Relaxed structures from a DFT study of interstitial H in amorphous In-Mg oxide (In:Mg = 5:1)

They can include metastable forms and reference structures, such as a clean host or a free molecule. Learned potentials proposed many of the starting structures, and made any amorphous part.

A periodic cell (HIn50Mg10O85, charge +1), relaxed in r2SCAN:
146
Lattice="12.3236 0 0 0 12.3236 0 0 0 12.3236" pbc="T T T"
O 4.367 5.524 0.026
O 6.423 7.403 0.207
O 8.882 1.707 0.375
O 11.308 6.473 0.379
In 1.103 6.617 0.407
In 6.39 5.285 0.552
O 9.463 8.738 0.571
O 10.788 11.449 0.629
O 3.181 2.838 0.756
O 11.966 3.329 1.172
In 11.761 0.898 1.383
O 2.016 10.169 1.423
O 4.068 0.306 1.459
O 6.416 3.326 1.501
In 12.04 9.768 1.597
Mg 5.988 11.832 1.595
O 4.044 7.741 1.676
O 9.094 5.088 1.763
O 1.758 5.384 1.938
O 8.307 11.689 1.941
O 1.373 1.294 2.109
In 10.006 7.132 2.089
O 0.693 7.846 2.072
Mg 6.047 7.941 2.228
O 6.256 9.994 2.216
In 4.695 2.246 2.313
In 1.674 3.315 2.31
In 3.803 5.746 2.389
In 8.563 9.749 2.527
O 5.962 5.843 2.575
O 0.118 11.452 2.724
In 2.343 11.863 2.677
In 8.522 1.255 2.777
In 10.833 3.921 2.846
O 8.091 7.703 2.858
In 2.564 8.662 2.855
O 6.351 0.999 2.995
O 10.652 1.395 3.078
O 10.594 9.038 3.054
O 3.63 3.811 3.272
In 7.416 4.533 3.33
O 10.988 5.966 3.544
Mg 0.744 6.21 3.603
O 9 3.207 3.702
O 0.394 3.868 3.928
O 3.535 10.43 3.895
O 2.857 6.768 4.13
O 5.694 8.201 4.235
In 5.665 10.296 4.217
In 11.742 0.061 4.41
O 1.164 8.929 4.494
O 7.88 9.898 4.556
O 4.113 1.607 4.837
O 6.213 3.526 4.854
O 1.51 12.146 4.876
O 8.204 5.675 5.046
In 7.775 7.815 5
O 8.329 0.853 5.08
In 11.44 9.095 5.073
In 6.186 1.36 5.152
Mg 4.069 3.643 5.208
O 10.645 10.954 5.423
In 4.473 7.144 5.469
In 9.675 2.422 5.578
In 10.36 5.941 5.627
O 0.294 6.203 5.681
In 2.267 10.314 5.707
O 6.082 11.605 5.81
O 11.507 1.47 5.918
In 0.587 4.126 6.047
O 9.874 7.904 6.036
In 8.589 11.126 6.037
In 2.48 1.165 6.103
O 10.807 4.055 6.307
O 4.591 5.252 6.315
Mg 1.579 7.545 6.255
O 2.42 3.243 6.416
In 6.75 4.907 6.444
O 3.38 8.653 6.478
O 6.472 7.185 6.618
O 0.496 9.18 6.847
O 8.195 3.187 6.979
O 3.155 11.708 7.152
O 5.864 1.662 7.461
H 8.742 3.826 7.484
O 8.136 9.597 7.538
In 5.201 11.891 7.725
O 9.385 12.173 7.658
In 11.426 0.678 7.839
O 1.3 1.236 7.971
O 2.482 6.716 7.983
O 9.409 5.588 8.11
Mg 9.321 7.973 8.105
In 8.006 1.289 8.236
In 6.394 8.555 8.191
Mg 4.33 5.678 8.302
O 0.478 4.271 8.355
Mg 10.816 4.166 8.495
O 6.304 4.778 8.522
O 10.281 2.228 8.632
Mg 2.015 3.004 8.576
O 5.016 9.988 8.649
In 3.373 8.593 8.655
In 12.239 9.35 8.781
O 12.217 11.489 9.028
O 6.925 11.91 8.968
In 5.521 2.894 9.143
O 3.661 4.045 9.144
In 2.119 11.985 9.148
Mg 8.74 10.776 9.172
In 1.182 5.972 9.365
O 7.712 7.625 9.402
O 10.208 9.251 9.448
O 1.948 9.828 9.424
O 4.797 7.293 9.479
In 7.959 5.546 9.604
O 12.072 7.372 9.552
O 4.078 0.162 9.919
O 7.699 2.365 9.958
O 9.671 12.143 10.421
O 2.029 2.416 10.584
In 5.7 11.137 10.622
In 9.801 1.95 10.698
O 10.747 3.921 10.67
O 9.264 6.63 11.028
O 7.666 10.229 10.966
O 5.049 2.596 11.135
In 11.731 11.581 11.076
O 1.412 5.045 11.245
In 10.876 8.016 11.186
In 3.399 4.017 11.305
O 1.686 11.903 11.321
O 2.324 7.7 11.415
In 0.301 3.226 11.457
O 7.686 4.505 11.471
In 7.931 8.267 11.459
O 4.367 9.753 11.496
O 11.701 1.353 11.58
In 4.43 7.636 11.736
O 12.298 9.53 11.727
In 2.231 9.846 11.67
In 3.243 1.025 11.834
In 6.946 2.267 11.996
O 6.531 0.135 12.131
In 9.785 4.971 12.155
In 8.672 11.743 12.22

A periodic cell (HIn50Mg10O85, charge +1), relaxed in HSE06:
146
Lattice="12.3236 0 0 0 12.3236 0 0 0 12.3236" pbc="T T T"
O 4.355 5.523 0.002
O 6.418 7.4 0.182
O 8.859 1.684 0.385
O 11.312 6.499 0.373
In 1.103 6.613 0.413
In 6.365 5.28 0.516
O 9.443 8.728 0.569
O 10.804 11.452 0.647
O 3.174 2.827 0.733
O 11.995 3.325 1.2
In 11.775 0.888 1.413
O 2.031 10.168 1.431
O 4.063 0.318 1.462
O 6.416 3.33 1.451
In 12.054 9.773 1.607
Mg 5.987 11.836 1.601
O 9.135 5.096 1.749
O 4.053 7.734 1.686
O 1.778 5.382 1.93
O 8.307 11.672 1.94
O 1.381 1.292 2.14
In 10.008 7.145 2.083
O 0.707 7.849 2.072
Mg 6.051 7.937 2.223
O 6.251 10.001 2.236
In 4.712 2.262 2.251
In 1.679 3.314 2.317
In 3.812 5.745 2.392
O 5.977 5.821 2.544
In 8.562 9.746 2.545
O 0.143 11.439 2.747
In 2.346 11.857 2.682
In 8.532 1.24 2.763
In 10.843 3.965 2.83
O 8.096 7.71 2.863
In 2.566 8.656 2.855
O 6.354 1.03 2.975
O 10.598 9.04 3.047
O 10.645 1.342 3.091
O 3.65 3.79 3.25
In 7.429 4.53 3.319
O 10.985 5.992 3.547
Mg 0.751 6.221 3.602
O 9.023 3.207 3.668
O 0.396 3.897 3.914
O 3.529 10.424 3.901
O 2.875 6.764 4.113
O 5.689 8.191 4.237
In 5.66 10.278 4.22
In 11.744 0.038 4.426
O 1.164 8.918 4.506
O 7.881 9.882 4.573
O 6.233 3.534 4.846
O 4.127 1.617 4.914
O 1.51 12.143 4.91
O 8.198 5.673 5.041
In 7.765 7.804 4.992
O 8.319 0.854 5.055
In 6.19 1.367 5.133
In 11.441 9.082 5.072
Mg 4.064 3.636 5.202
O 10.635 10.929 5.412
In 4.462 7.146 5.469
In 9.668 2.415 5.554
In 10.356 5.932 5.622
O 0.296 6.212 5.68
In 2.268 10.31 5.707
O 6.073 11.609 5.783
O 11.461 1.427 5.933
In 0.591 4.149 6.029
O 9.877 7.887 6.05
In 8.595 11.133 6.031
In 2.488 1.157 6.129
O 10.821 4.044 6.259
O 4.593 5.257 6.302
Mg 1.561 7.558 6.279
O 2.391 3.239 6.4
In 6.749 4.902 6.435
O 3.366 8.642 6.481
O 6.471 7.192 6.608
O 0.482 9.191 6.852
O 8.222 3.166 6.978
O 3.171 11.699 7.166
O 5.878 1.653 7.485
H 8.742 3.847 7.47
O 8.117 9.631 7.544
In 5.224 11.874 7.701
O 9.359 12.191 7.655
In 11.422 0.667 7.853
O 1.316 1.222 7.983
O 2.46 6.726 8.006
O 9.372 5.439 8.1
Mg 9.31 8.075 8.091
In 6.391 8.544 8.186
In 7.997 1.3 8.254
O 0.463 4.277 8.343
Mg 4.311 5.679 8.293
Mg 10.812 4.109 8.491
O 6.3 4.775 8.502
Mg 1.992 3.005 8.579
O 5.024 9.98 8.626
O 10.319 2.197 8.68
In 3.374 8.597 8.656
In 12.249 9.366 8.785
O 12.219 11.497 9.048
O 6.904 11.921 8.985
In 5.508 2.912 9.124
O 3.649 4.039 9.132
Mg 8.725 10.801 9.184
In 2.129 11.978 9.158
In 1.145 5.966 9.357
O 7.728 7.624 9.371
O 10.222 9.277 9.44
O 1.955 9.828 9.426
O 4.792 7.298 9.462
In 7.958 5.549 9.582
O 12.089 7.404 9.569
O 4.054 0.152 9.98
O 7.733 2.36 9.979
O 9.676 12.137 10.448
O 2.008 2.429 10.594
In 5.691 11.139 10.626
In 9.81 1.941 10.729
O 10.749 3.908 10.711
O 9.285 6.665 10.991
O 7.66 10.224 10.971
O 5.071 2.637 11.108
In 11.735 11.593 11.095
O 1.403 5.052 11.233
In 10.881 8.044 11.187
In 3.389 4.013 11.29
O 1.674 11.896 11.329
In 7.93 8.263 11.446
In 0.295 3.231 11.485
O 7.694 4.556 11.452
O 2.325 7.718 11.462
O 4.361 9.745 11.476
O 11.703 1.355 11.624
In 4.421 7.64 11.744
O 12.293 9.544 11.745
In 2.231 9.849 11.679
In 3.211 1.018 11.838
In 6.943 2.244 11.976
O 6.526 0.124 12.135
In 9.774 5.02 12.127
In 8.67 11.733 12.228

A periodic cell (HIn50Mg10O85, charge +1), relaxed in r2SCAN:
146
Lattice="12.3236 0 0 0 12.3236 0 0 0 12.3236" pbc="T T T"
O 4.302 5.558 0.101
O 11.293 6.596 0.335
O 6.408 7.426 0.277
O 8.89 1.693 0.439
In 1.103 6.629 0.426
In 6.327 5.287 0.548
O 9.372 8.756 0.556
O 10.852 11.447 0.615
O 3.336 2.959 0.836
O 12.074 3.342 1.159
In 11.791 0.906 1.354
O 6.449 3.352 1.474
O 2.082 10.245 1.466
O 4.109 0.328 1.569
Mg 6.033 11.859 1.612
O 1.524 1.256 1.733
O 9.173 5.123 1.68
In 12.154 9.857 1.669
O 4.083 7.774 1.76
O 8.356 11.664 1.897
O 1.746 5.411 1.966
In 10.048 7.152 2.116
O 0.732 7.89 2.073
O 6.29 10.009 2.246
In 1.709 3.322 2.304
Mg 6.101 7.941 2.285
In 3.804 5.759 2.435
In 4.775 2.272 2.472
O 5.971 5.855 2.589
In 8.578 9.753 2.551
In 8.594 1.246 2.723
In 10.839 3.883 2.768
O 0.191 11.585 2.753
In 2.429 11.91 2.807
O 8.143 7.689 2.888
In 2.603 8.702 2.891
O 6.454 1.015 2.985
O 10.738 1.469 3.027
O 10.637 9.085 3.004
O 3.59 3.865 3.317
In 7.46 4.553 3.276
O 11.075 5.929 3.475
Mg 0.794 6.229 3.608
O 9.018 3.218 3.672
O 0.371 3.706 3.895
O 3.591 10.417 3.959
O 2.866 6.825 4.168
O 5.773 8.223 4.273
In 5.734 10.322 4.253
In 11.829 0.201 4.447
O 1.154 9.011 4.452
O 4.186 1.579 4.594
O 7.947 9.889 4.598
O 6.177 3.534 4.718
O 8.481 0.749 4.901
O 1.619 12.263 4.879
In 7.863 7.777 5.027
O 8.228 5.607 5.057
In 11.456 9.125 5.062
In 6.315 1.417 5.19
Mg 4.078 3.636 5.209
O 10.796 11.025 5.421
In 10.427 5.929 5.524
In 4.555 7.144 5.474
In 9.578 2.442 5.611
O 0.355 6.096 5.656
In 2.254 10.304 5.721
O 6.157 11.662 5.817
O 11.53 1.615 5.936
O 9.946 7.875 5.872
In 0.515 3.952 5.995
In 8.736 11.192 5.992
In 2.783 1.161 6.157
Mg 1.63 7.473 6.238
O 10.717 4.079 6.329
O 4.637 5.241 6.271
O 2.418 3.224 6.38
In 6.814 4.714 6.421
O 3.408 8.615 6.47
O 6.538 7.167 6.64
O 7.829 2.706 6.779
O 0.538 9.119 6.838
O 3.157 11.583 7.133
O 5.02 1.689 7.215
O 8.407 9.721 7.539
O 9.541 12.205 7.645
In 5.209 11.872 7.704
In 11.539 0.717 7.826
O 1.391 1.211 7.966
O 2.481 6.723 8.001
In 6.777 8.689 8.005
Mg 4.23 5.544 8.214
O 9.377 5.625 8.226
O 0.404 4.224 8.348
In 8.252 1.373 8.352
Mg 10.712 4.134 8.439
O 6.18 4.582 8.441
Mg 1.946 2.985 8.575
In 3.49 8.589 8.612
O 5.202 9.865 8.598
O 10.35 2.213 8.691
Mg 9.967 7.437 8.764
In 0.015 9.386 8.774
O 6.966 12.103 8.871
In 5.241 2.667 9.015
O 12.312 11.507 9.03
O 3.523 4.011 9.139
Mg 8.913 10.827 9.136
In 2.23 11.989 9.152
In 1.105 5.956 9.294
O 11.931 7.349 9.427
O 2.046 9.8 9.426
In 7.764 5.413 9.502
O 10.324 9.347 9.549
O 7.041 7.424 9.622
O 4.24 0.153 9.663
O 4.569 7.035 9.665
H 5.577 7.186 9.673
O 7.882 2.46 10.066
O 9.71 12.194 10.435
In 5.74 11.19 10.57
O 2.029 2.425 10.718
O 10.74 4.008 10.686
O 9.347 6.904 10.705
In 9.857 2.015 10.808
O 7.699 10.244 10.831
O 5.182 2.803 11.041
In 11.763 11.622 11.048
O 1.414 5.122 11.206
In 3.435 4.029 11.3
In 10.893 8.255 11.339
O 1.754 11.91 11.291
In 0.282 3.33 11.444
In 7.843 8.284 11.433
O 4.421 9.756 11.438
O 7.719 4.726 11.465
O 2.312 7.769 11.51
O 11.757 1.39 11.567
In 2.296 9.886 11.696
O 0.079 9.616 11.76
In 4.378 7.675 11.918
In 6.949 2.257 11.986
In 9.738 5.234 12.001
O 6.561 0.124 12.112
In 8.694 11.721 12.194
In 2.84 1.091 12.282

A periodic cell (HIn50Mg10O85, charge +1), relaxed in HSE06:
146
Lattice="12.3236 0 0 0 12.3236 0 0 0 12.3236" pbc="T T T"
O 4.305 5.55 0.083
O 11.299 6.626 0.342
O 6.404 7.42 0.264
O 8.863 1.665 0.444
In 1.103 6.627 0.433
In 6.322 5.277 0.528
O 9.353 8.764 0.558
O 10.873 11.445 0.622
O 3.314 2.954 0.834
O 12.085 3.351 1.181
In 11.786 0.893 1.378
O 6.433 3.342 1.44
O 2.093 10.253 1.466
O 4.083 0.338 1.574
Mg 6.008 11.851 1.607
O 9.198 5.129 1.675
In 12.169 9.865 1.669
O 1.509 1.263 1.759
O 4.095 7.768 1.756
O 8.368 11.647 1.896
O 1.746 5.422 1.985
In 10.044 7.154 2.115
O 0.761 7.909 2.069
In 1.7 3.336 2.325
Mg 6.108 7.932 2.277
O 6.284 10.014 2.257
In 4.764 2.274 2.446
In 3.81 5.763 2.432
O 5.986 5.831 2.565
In 8.582 9.752 2.566
In 8.583 1.228 2.724
In 10.847 3.895 2.769
O 0.203 11.574 2.771
In 2.419 11.908 2.813
O 8.15 7.698 2.889
In 2.624 8.712 2.883
O 6.442 1.02 2.958
O 10.711 1.424 3.032
O 10.649 9.079 2.981
O 3.603 3.866 3.302
In 7.458 4.535 3.276
O 11.098 5.934 3.46
Mg 0.811 6.346 3.592
O 9.029 3.215 3.654
O 0.343 3.615 3.909
O 3.578 10.409 3.956
O 2.905 6.838 4.141
O 5.769 8.209 4.264
In 5.729 10.297 4.251
In 11.824 0.198 4.453
O 1.158 8.967 4.469
O 4.166 1.586 4.589
O 7.941 9.89 4.606
O 6.196 3.504 4.727
O 8.429 0.765 4.919
O 1.611 12.252 4.886
In 7.859 7.773 5.017
In 11.456 9.128 5.047
O 8.215 5.599 5.053
In 6.273 1.381 5.15
Mg 4.08 3.629 5.2
O 10.772 11.012 5.374
In 10.435 5.925 5.492
In 4.555 7.149 5.479
In 9.57 2.446 5.603
O 0.375 6.109 5.628
In 2.254 10.295 5.714
O 9.948 7.861 5.798
O 6.094 11.655 5.791
O 11.477 1.573 5.951
In 0.535 3.993 5.974
In 8.744 11.199 5.993
In 2.767 1.156 6.152
O 10.737 4.089 6.304
O 4.649 5.244 6.259
Mg 1.613 7.495 6.265
O 2.409 3.215 6.364
In 6.82 4.688 6.414
O 3.394 8.605 6.473
O 6.543 7.198 6.629
O 7.905 2.766 6.834
O 0.519 9.14 6.843
O 3.15 11.585 7.117
O 5.041 1.691 7.214
O 8.403 9.755 7.535
O 9.541 12.218 7.648
In 5.206 11.873 7.699
In 11.536 0.723 7.848
O 1.395 1.207 7.976
O 2.473 6.729 8.018
In 6.804 8.694 8.004
Mg 4.22 5.545 8.204
O 0.406 4.241 8.333
O 9.399 5.617 8.276
In 8.261 1.381 8.364
Mg 10.715 4.117 8.423
O 6.185 4.586 8.428
Mg 1.93 2.987 8.576
In 3.5 8.598 8.608
O 5.214 9.854 8.568
O 10.374 2.206 8.732
Mg 10.006 7.398 8.844
In 0.017 9.39 8.782
O 6.957 12.122 8.862
In 5.229 2.691 8.99
O 12.311 11.51 9.046
O 3.513 4.011 9.134
Mg 8.927 10.83 9.138
In 2.234 11.977 9.144
In 1.102 5.951 9.303
O 11.958 7.36 9.448
O 2.049 9.795 9.421
In 7.754 5.424 9.493
O 4.238 0.112 9.635
O 4.574 7.046 9.649
O 7.057 7.43 9.615
O 10.336 9.336 9.552
H 5.571 7.196 9.658
O 7.906 2.433 10.097
O 9.722 12.183 10.46
In 5.739 11.183 10.555
O 2.013 2.437 10.737
O 10.744 3.997 10.733
O 9.36 6.933 10.737
In 9.862 2.009 10.836
O 7.696 10.244 10.831
O 5.19 2.811 11.008
In 11.774 11.637 11.061
O 1.411 5.124 11.209
In 3.436 4.014 11.298
O 1.768 11.909 11.287
In 7.835 8.289 11.434
In 10.885 8.293 11.37
O 4.419 9.744 11.418
In 0.278 3.337 11.474
O 7.728 4.768 11.451
O 2.318 7.778 11.55
O 11.758 1.393 11.606
In 2.303 9.887 11.697
O 0.084 9.63 11.768
In 4.378 7.674 11.924
In 6.931 2.221 11.975
In 9.74 5.257 11.997
O 6.544 0.102 12.111
In 8.687 11.719 12.198
In 2.787 1.096 12.311

A periodic cell (HIn50Mg10O85, charge -1), relaxed in r2SCAN:
146
Lattice="12.3236 0 0 0 12.3236 0 0 0 12.3236" pbc="T T T"
O 4.319 5.563 0.041
O 6.428 7.408 0.184
O 11.292 6.488 0.416
In 1.092 6.63 0.405
O 8.901 1.692 0.475
In 6.338 5.263 0.491
O 9.402 8.741 0.538
O 10.809 11.457 0.656
O 3.315 2.879 0.789
O 12.011 3.33 1.192
In 11.789 0.906 1.355
O 6.41 3.34 1.52
O 2.037 10.202 1.47
O 4.107 0.299 1.575
In 12.092 9.822 1.624
Mg 6.03 11.852 1.628
O 4.061 7.758 1.704
O 1.507 1.244 1.754
O 9.16 5.069 1.81
O 1.746 5.387 1.935
O 8.323 11.652 1.913
In 10.064 7.121 2.14
O 0.703 7.862 2.083
Mg 6.06 7.931 2.218
O 6.266 9.99 2.212
In 1.696 3.295 2.261
In 3.8 5.753 2.379
In 4.748 2.246 2.459
O 5.968 5.855 2.53
In 8.559 9.719 2.5
In 8.605 1.234 2.728
O 0.166 11.527 2.772
In 2.387 11.888 2.756
In 10.831 3.896 2.892
O 8.12 7.67 2.865
In 2.576 8.661 2.872
O 6.442 1.007 3.008
O 10.612 9.078 3.005
O 10.756 1.475 3.057
O 3.579 3.847 3.282
In 7.452 4.566 3.287
O 11.003 5.955 3.625
Mg 0.755 6.123 3.647
O 8.975 3.179 3.723
O 0.421 3.81 3.906
O 3.566 10.418 3.945
O 2.846 6.786 4.149
O 5.709 8.209 4.22
In 5.702 10.314 4.219
In 11.81 0.164 4.451
O 1.169 8.986 4.481
O 7.886 9.894 4.55
O 4.203 1.61 4.676
O 6.142 3.576 4.721
O 8.499 0.687 4.894
O 1.616 12.258 4.896
In 7.779 7.792 5.001
In 11.462 9.13 5.024
O 8.18 5.635 5.103
In 6.337 1.444 5.175
Mg 4.034 3.658 5.197
O 10.761 11.004 5.441
In 4.502 7.145 5.466
In 9.546 2.388 5.644
O 0.331 6.107 5.726
In 2.256 10.324 5.727
In 10.387 6.015 5.806
O 6.126 11.684 5.781
O 11.509 1.555 5.95
O 9.847 8.04 5.873
In 0.48 3.966 6.037
In 8.679 11.116 6.004
In 2.76 1.167 6.199
O 10.679 4.015 6.304
O 4.582 5.246 6.298
Mg 1.601 7.494 6.257
O 2.387 3.225 6.381
In 6.739 4.762 6.422
O 3.394 8.649 6.477
O 6.445 7.21 6.613
O 7.697 2.579 6.733
O 0.511 9.127 6.854
O 3.141 11.608 7.202
O 4.906 1.673 7.415
O 8.132 9.632 7.555
In 5.213 11.879 7.657
O 9.467 12.111 7.667
In 11.502 0.667 7.835
O 9.852 6.103 7.927
O 1.366 1.212 7.992
O 2.476 6.733 7.992
Mg 9.38 8.045 8.057
In 6.402 8.547 8.201
In 8.213 1.319 8.339
O 0.399 4.2 8.345
Mg 4.337 5.693 8.289
Mg 10.677 4.204 8.427
O 6.254 4.732 8.463
Mg 1.995 2.995 8.575
In 3.38 8.613 8.645
O 10.322 2.177 8.653
O 5.051 10.024 8.675
In 12.296 9.339 8.799
H 8.791 3.971 8.909
O 6.872 12.081 8.902
In 5.367 2.866 9.041
O 12.257 11.477 9.041
O 3.542 4.13 9.152
Mg 8.77 10.779 9.158
In 2.157 12.013 9.232
In 1.147 5.901 9.299
O 7.73 7.549 9.343
In 8.134 5.493 9.435
O 10.252 9.27 9.448
O 4.807 7.324 9.465
O 1.991 9.849 9.462
O 12.235 7.436 9.704
O 7.804 2.193 10.123
O 4.001 0.193 10.201
O 9.678 12.127 10.439
In 5.667 11.202 10.629
O 2.02 2.41 10.652
O 10.766 3.941 10.717
In 9.83 1.977 10.771
O 7.629 10.223 10.87
O 9.31 6.641 10.965
O 5.174 2.83 11.061
In 11.711 11.56 11.078
O 1.412 5.071 11.234
In 10.881 8.033 11.209
In 3.407 4.016 11.305
In 7.923 8.239 11.386
O 1.591 11.87 11.383
In 0.292 3.265 11.466
O 7.717 4.533 11.494
O 2.352 7.74 11.496
O 4.379 9.772 11.523
O 11.711 1.358 11.563
In 4.44 7.664 11.748
In 2.243 9.852 11.708
O 12.297 9.532 11.775
In 6.947 2.284 12.031
In 3.03 0.999 12.078
O 6.545 0.136 12.153
In 9.74 5.006 12.157
In 8.653 11.726 12.203

A periodic cell (HIn50Mg10O85, charge -1), relaxed in HSE06:
146
Lattice="12.3236 0 0 0 12.3236 0 0 0 12.3236" pbc="T T T"
O 4.314 5.561 0.027
O 6.422 7.408 0.166
O 11.293 6.507 0.417
In 1.09 6.628 0.417
O 8.879 1.67 0.487
In 6.323 5.26 0.474
O 9.39 8.729 0.534
O 10.836 11.462 0.673
O 3.304 2.86 0.773
O 12.034 3.331 1.218
In 11.809 0.894 1.381
O 6.395 3.337 1.481
O 2.046 10.198 1.474
O 4.099 0.304 1.581
In 12.101 9.824 1.629
Mg 6.027 11.853 1.626
O 4.069 7.756 1.709
O 1.507 1.249 1.81
O 9.175 5.072 1.8
O 1.76 5.387 1.935
O 8.335 11.633 1.903
In 10.061 7.124 2.139
O 0.717 7.863 2.091
Mg 6.064 7.929 2.216
O 6.265 9.999 2.228
In 1.702 3.3 2.276
In 4.751 2.244 2.435
In 3.808 5.759 2.378
O 5.983 5.84 2.51
In 8.562 9.718 2.515
In 8.619 1.217 2.715
O 0.187 11.507 2.795
In 2.389 11.879 2.762
In 10.842 3.909 2.892
O 8.127 7.681 2.87
In 2.579 8.658 2.873
O 6.451 1.023 2.983
O 10.617 9.07 2.992
O 10.758 1.445 3.064
O 3.597 3.842 3.259
In 7.462 4.557 3.276
O 11.001 5.958 3.619
Mg 0.756 6.153 3.636
O 8.991 3.175 3.705
O 0.42 3.816 3.909
O 3.559 10.409 3.947
O 2.87 6.789 4.128
O 5.709 8.204 4.22
In 5.699 10.3 4.219
In 11.816 0.146 4.461
O 1.17 8.971 4.499
O 7.884 9.892 4.565
O 4.217 1.623 4.689
O 6.164 3.572 4.718
O 8.486 0.678 4.879
O 1.623 12.257 4.913
In 7.777 7.791 4.999
In 11.461 9.117 5.016
In 6.347 1.434 5.139
O 8.163 5.635 5.098
Mg 4.036 3.653 5.182
O 10.749 10.98 5.41
In 4.493 7.158 5.465
In 9.539 2.375 5.629
O 0.331 6.127 5.714
In 2.254 10.325 5.725
In 10.378 6.004 5.8
O 6.093 11.69 5.757
O 9.851 8.022 5.85
O 11.459 1.501 5.964
In 0.497 4.012 6.027
In 8.699 11.112 6.005
In 2.771 1.169 6.209
O 10.694 4.003 6.276
O 4.58 5.256 6.279
Mg 1.581 7.517 6.28
O 2.373 3.219 6.364
In 6.726 4.768 6.404
O 3.38 8.644 6.479
O 6.436 7.232 6.604
O 7.707 2.547 6.733
O 0.497 9.147 6.862
O 3.139 11.605 7.203
O 4.851 1.66 7.441
O 8.146 9.63 7.562
In 5.213 11.878 7.638
O 9.457 12.114 7.676
In 11.499 0.671 7.859
O 9.85 6.091 7.909
O 1.37 1.208 8.007
O 2.456 6.748 8.009
Mg 9.385 8.032 8.066
In 6.416 8.549 8.197
O 0.393 4.224 8.331
Mg 4.316 5.706 8.278
In 8.214 1.322 8.357
Mg 10.672 4.194 8.405
O 6.25 4.721 8.433
Mg 1.968 2.999 8.584
In 3.387 8.625 8.639
O 5.065 10.022 8.649
O 10.334 2.173 8.678
In 12.303 9.349 8.805
H 8.79 3.975 8.917
O 6.842 12.11 8.902
In 5.31 2.892 9.008
O 3.518 4.144 9.15
O 12.256 11.484 9.061
Mg 8.795 10.769 9.164
In 2.16 12.009 9.236
In 1.131 5.908 9.307
O 7.719 7.538 9.344
In 8.125 5.492 9.437
O 10.265 9.262 9.441
O 4.795 7.331 9.451
O 1.999 9.851 9.463
O 12.247 7.454 9.714
O 3.98 0.179 10.239
O 7.862 2.174 10.156
O 9.697 12.111 10.463
In 5.665 11.202 10.619
O 2.005 2.426 10.664
In 9.854 1.968 10.797
O 10.767 3.93 10.762
O 9.325 6.66 10.945
O 7.629 10.222 10.865
O 5.193 2.861 11.023
In 11.724 11.568 11.101
O 1.407 5.078 11.233
In 10.887 8.046 11.211
In 3.404 4.01 11.304
In 7.922 8.239 11.385
O 1.591 11.866 11.393
In 0.292 3.273 11.498
O 7.716 4.573 11.485
O 2.351 7.751 11.539
O 4.376 9.764 11.496
O 11.72 1.362 11.601
In 2.247 9.854 11.714
In 4.434 7.667 11.752
O 12.294 9.539 11.788
In 6.94 2.271 12.014
O 6.538 0.127 12.148
In 3.021 0.991 12.078
In 9.729 5.038 12.144
In 8.646 11.73 12.201
